Si2 W1 (I4/mmm, tetragonal), 0.2 at.% excess W by PBEsol + transition-state theory with r2SCAN vibrations (remark: the same calculation in r2SCAN missed its lab check on diffusion in compounds; a lower path may exist; may not be converged with the cell's size) -> Ea(W, ∥ c, 300 °C) for net transport, non-tracer 3.16 eV, base-10 logarithm of the net-transport diffusion coefficient of tungsten along [001], as distinct from its tracer value, in cm²/s at 100 °C -46.6, base-10 logarithm of the net-transport diffusion coefficient of tungsten along [001], as distinct from its tracer value, in cm²/s at 300 °C -31.6, base-10 logarithm of the net-transport diffusion coefficient of tungsten along [001], as distinct from its tracer value, in cm²/s at 400 °C -27.5